First-principles data

Formula; Symmetry; Method; Formation energy [eV/atom]
Zr3Rh; Cmcm; r2SCAN meta-GGA; -0.4
Sc2PtIn8; P4/mmm; r2SCAN meta-GGA; -0.4
orthorhombic Bi3 Br1 O4; Pnna; r2SCAN meta-GGA; -1.3
triclinic I8 N1 W2; P-1; r2SCAN+U+rVV10; -0.1
RbBiVI6; P312; r2SCAN+U+rVV10; -0.8
Ca3ScTe4; Cmmm; r2SCAN+rVV10; -1.7
orthorhombic Pd1 Pt1 Y1; Cmcm; r2SCAN meta-GGA; -1.1
CaAgBi; P63/mmc; r2SCAN+rVV10; -0.6
monoclinic C8H5FeNO2S; P21/m; r2SCAN+rVV10; -0.1
A-site-ordered perovskite SmCu3Fe4O12; -; r2SCAN+U; -1.6
CuPd3O6; Cmmm; r2SCAN meta-GGA; -0.6
tetragonal Ga1 In1 Mo1 O6; P42nm; r2SCAN meta-GGA; -1.9
tetragonal In1 Pt2 Sb1 Zr2; I-42d; r2SCAN meta-GGA; -1.1
K2CaPu3O12; C2/m; r2SCAN meta-GGA; -2.6
rhombohedral B1 Zr1; R-3m; r2SCAN meta-GGA; -0.8
tetragonal Al1 O6 Ta1 V1; P42nm; r2SCAN+U; -3.0